Simulation summary

pristine Rh(111), band of the skeletal bend at C bonded to Ni, O and Rh (mixed with the skeletal bend at Ni bonded to three C and three Rh; skeletal bend at Rh bonded to C, Ni and 9 Rh; the higher in wavenumber of 2 such; 3 modes per cell) at the reacting site after the step Ni(CO)4 → Ni(CO)3* + CO*, 1.0 nm² cell / r2SCAN+rVV10 (remark: such values missed their lab check in r2SCAN+rVV10; the product may have lower forms) / harmonic band position averaged over modes with intensities as weights 403 cm^-1
amorphous indium gallium zinc oxide with an atomic ratio of In:Ga:Zn = 2:1:3, Zn atom (neighbours O at 1.99, 2.01 and 2.07 Å; H at 1.66 Å; nearest metal Zn at 2.88 Å; 1.66 Å from the defect) at interstitial H (charge -1; as H on metal; nearest metals Zn at 1.7 Å, Zn at 1.7 Å, Zn at 2.6 Å, Zn at 2.7 Å and Zn at 3.0 Å) / LAK on r2SCAN geometries (remark: such values missed their lab check; a learned potential made the glass; usually not the lowest form at this charge; includes a lasting rearrangement of the glass) / QCC C_Q for Zn-67 20.6 MHz / EFG tensor asymmetry 0.24
In-Ga-O in the amorphous phase (In:Ga at. ratio 1:1), In atom (bonded to 5 O; 3.85 Å from the defect) at interstitial H (charge -1; as H on metal; nearest metals In at 1.8 Å, In at 2.2 Å, In at 2.5 Å, Ga at 3.0 Å and Ga at 3.2 Å) / r2SCAN (remark: not checked against measurements; a learned potential made the glass; usually not the lowest form at this charge; without the cell's charged background, about 0.2 eV higher per unit of positive charge; with the core hole its sign may differ) / initial-state In 1s binding energy relative to the average for indium in the defect-free film -0.26 eV / defect-induced initial-state shift in the In 1s binding energy of the same atom -0.11 eV
AlN(10-10), with one NH2 on each top Al and one H on each top N, band of the N-H stretch of hydrogen-bonded NH2 bonded to Al (one mode per cell) at the reacting site before the step N-H* + N-Hf(NH2)3* → (N)2Hf(NH2)2* + NH3 (earlier: HfCl4 binds at N-H and loses Cl as HCl, then NH3 replaces the grafted group's Cl with NH2, releasing HCl (three times)), 0.9 nm² cell / r2SCAN+rVV10 (remark: rough for a hydrogen-bonded group) / ν$_{anh}$ (Morse estimate) 3216 cm^-1
amorphous indium gallium zinc oxide with an atomic ratio of In:Ga:Zn = 1:4:1, O atom (bonded to 2 Ga and 1 Zn; 3.03 Å from the defect) at interstitial H (charge +1; as a hydroxyl; nearest metals Ga at 2.3 Å, Ga at 2.4 Å, Zn at 2.5 Å, Zn at 2.6 Å and Ga at 3.1 Å) / r2SCAN (remark: such values missed their lab check; a learned potential made the glass; the sign means little, as η is near 1) / electric quadrupole coupling constant C_Q of the O-17 nucleus -4.93 MHz / EFG tensor asymmetry 0.98
the reaction CCCCC* → CCC* + C2* on Al/Cu-terminated η2-CuAl(001) (axes b < c < a) / harmonic transition-state theory on optB88-vdW//rev-vdW-DF2 (remark: the same calculation in rev-vdW-DF2 missed its lab check on barriers; the barrier may be far too high, as the path may not begin at the reactant's lowest pose) / log10 of the forward rate constant in s⁻¹ at 200 °C -6.3 / log10 of the forward rate constant in s⁻¹ at 300 °C -3.0 / log10 of the forward rate constant in s⁻¹ at 400 °C -0.6 / log10 of the reverse rate coefficient in s⁻¹ per surface site at 300 °C, for unit coverages of the reacting species 7.8
amorphous indium gallium zinc oxide with an atomic ratio of In:Ga:Zn = 3:1:2, O atom (bonded to 4 In; 3.14 Å from the defect) at an O vacancy holding two H (charge +2; as one H on metal and a hydroxyl; the missing O was bonded to 1 In and 2 Zn; nearest metals Zn at 1.9 Å, Zn at 2.0 Å, In at 2.1 Å, In at 3.3 Å and Ga at 3.4 Å) / HSE06 on r2SCAN geometries (remark: such values missed their lab check; a learned potential made the glass) / electric quadrupole coupling constant C_Q of the O-17 nucleus 2.71 MHz
unpassivated NiO(100) surface, top Ni atom (originally bonded to 5 O) carrying 2 Cl (the surface has 2 H on its O atoms), 1.38 nm² cell / r2SCAN+rVV10 / atomic charge of Ni from Bader analysis 1.13 e / total Bader charge of the ligands -1.27 e / Ni atom outward displacement 1.17 Å / d$_{min}$(Ni–surface) 1.99 Å / number of bonds anchoring the nickel atom to the surface that remain 2
m-HfO$_2$, Sr$_{Hf}$-Li$_{i}$ complex, net spin 0 μB at charge +1 and 1 μB at charge 0 / HSE06 (remark: one charge is never the lowest (negative U); such values missed their lab check) / relaxation energy in charge state 0, from the equilibrium geometry of charge state +1 4.26 eV
CuCl (110) surface, ligand transfer Cl* + Hacnac → acnac* + HCl (acnac = 4-iminopent-2-en-2-olate), which hands acnac to a top Cu atom (originally bonded to 3 Cl), 1.60 nm² cell / RPBE//r2SCAN+rVV10 (remark: not checked against measurements; the product has a lower form; the whole slab distorted, so it may not be the real surface) / reaction energy from the separated reactants to the separated products 1.73 eV
anatase TiO2 (space group I41/amd), Ni on Ti's site, net spin 2 μB at charge +2 and 1 μB at charge +1 / HISS (remark: the same atoms are lower as another defect; the host itself traps this carrier about as well; this method missed its lab check) / (+/2+) charge transition level above the VBM 1.16 eV / (+/2+) charge transition level below the CBM 3.31 eV
one Sn atom on free-standing monolayer 1H-MoTe2 with one Te vacancy in the upper face / HSE06+rVV10 on r2SCAN+rVV10 geometries (remark: not checked against measurements; assumes that the spin changes freely) / top-to-bottom penetration barrier (E$_b$) from the as-landed adsorbed state 4.34 eV / penetration barrier from below, relative to the landing site 1.91 eV